Calculated properties

*WF$_5$ → *WF$_4$ + *F on t-WSi$_2$(112) (tetragonal phase, Si-terminated) by rev-vdW-DF2 (remark: further bonds break past the saddle) -> W-F distance in the transition state (breaking bond) 2.63 Å, magnitude of the transition state's imaginary frequency (rigid slab) 78 cm-1, net Bader charge on the adsorbate in the transition state -1.55 e, zero-point correction to the forward barrier -0.02 eV